Pca2₁ ZrO2 with Lu on 3.12% and Ta on 3.12% of the cation sites, stress-free, one quasi-random Zr30LuTaO64 cell by DFT-r2SCAN (remark: not checked against measurements) -> average ion-clamped dielectric constant ε_∞ 5.03
Er-substituted m-phase Hf0.5Zr0.5O2 (P21/c) with an Er cation fraction of 18.8% and a compensating O-vacancy fraction of 4.69%, stress-free, one quasi-random Hf13Zr13Er6O61 cell by DFT (LDA) (remark: not checked against measurements) -> average ion-clamped dielectric constant ε_∞ 4.90
monoclinic (P21/c) Hf0.5Zr0.5O2 with Y on 6.25% of the cation sites and compensating vacancies on 1.56% of the O sites, stress-free, one quasi-random Hf15Zr15Y2O63 cell by r2SCAN+rVV10 (remark: not checked against measurements) -> average ion-clamped dielectric constant ε_∞ 4.64
Hf0.5Zr0.5O2 in the tetragonal P42/nmc structure with Ga replacing 12.5% of the cations, charge-balanced by vacancies on 3.12% of the O sites, clamped to the polar phase's (111) plane at -2% biaxial strain, in its own lowest orientation, one quasi-random Hf14Zr14Ga4O62 cell by DFT-r2SCAN (remark: not checked against measurements; the tetragonal cell is distorted, and is tetragonal only on average) -> average ion-clamped dielectric constant ε_∞ 4.76
monoclinic (P21/c) ZrO2 with La on 6.25% and Ga on 6.25% of cation sites and compensating vacancies on 3.12% of O sites, stress-free, one quasi-random Zr28La2Ga2O62 cell by DFT-PBEsol (remark: not checked against measurements) -> average ion-clamped dielectric constant ε_∞ 5.18
polar o-Hf0.5Zr0.5O2 with 9.38% of the cations replaced by Zn and 4.69% of the O sites left vacant as compensation, stress-free, one quasi-random Zr15Hf14Zn3O61 cell by DFT-HSE06 (remark: not checked against measurements) -> average ion-clamped dielectric constant ε_∞ 4.44
P42/nmc tetragonal Hf0.5Zr0.5O2 containing 12.5% cerium on the metal sites, stress-free, one quasi-random Hf14Zr14Ce4O64 cell by DFT-HSE06 (remark: not checked against measurements) -> average ion-clamped dielectric constant ε_∞ 4.74
tetragonal (P42/nmc) Hf0.5Zr0.5O2 with uncompensated vacancies on 1.56% of the O sites, stress-free, one quasi-random Hf16Zr16O63 cell by DFT-HSE06 (remark: not checked against measurements) -> average ion-clamped dielectric constant ε_∞ 4.76